Computed values

When cubic Cu (Fm-3m) (in uniaxial strain normal to (110), lateral lattice held) is calculated with RPBE, the true tensile stress (at 1.2% tensile strain) is 2.24 GPa, the true tensile stress (at 3% tensile strain) is 5.13 GPa, the true tensile stress (at 6% tensile strain) is 8.83 GPa, the true tensile stress (at 9% tensile strain) is 11.4 GPa and the true tensile stress (at 12% tensile strain) is 13.2 GPa.
We ran HSE06 + transition-state theory with r²SCAN prefactors on V_OH defect (one H inside an O vacancy) in a-In-Ga-Zn-O with In:Ga:Zn = 1:2:1 (mean over sites) (remark: a learned potential made the glass; not checked against measurements; in r2SCAN it would probably ionise first at some sites) and found that its log10 of the lowest-barrier hop's rate per second (charge +1, H moves among the metals, at 100 °C) is -8.3, its log10 of the lowest-barrier hop's rate per second (charge +1, H moves among the metals, at 250 °C) is -2.0 and its log10 of the lowest-barrier hop's rate per second (charge +1, H moves among the metals, at 400 °C) is 1.4.